| Compound | Symmetry | Theory | V/N [Å³ per atom] |
|---|---|---|---|
| CuSn2As3 | Cmc21 | r2SCAN+rVV10 | 25.4 |
| C5 Hf1 Sc1 W3 | P3m1 | r2SCAN meta-GGA | 11.0 |